Computed values

Compound & Symmetry & Theory & Result \\
\hline
Sr5Zn2Bi5 & C2/m, monoclinic & r²SCAN+rVV10 & formation energy -0.8 eV atom⁻¹ \\
K3SnGe2Br9 & P-3m1, trigonal & r²SCAN+rVV10 & splitting of the top two valence bands 2.62 eV \\
Hf2CrRh & P4/mmm, tetragonal & r2SCAN & mean interband ε″ (800–2500 nm) 41 \\
Ba(O2)2 & P2_1/c, monoclinic & r²SCAN shifted to the HSE06 gap & n(589 nm) at 43° from the a axis 1.76; nb(589 nm) 1.91; refractive index at 28° from [001] at a wavelength of 589 nm 2.09 \\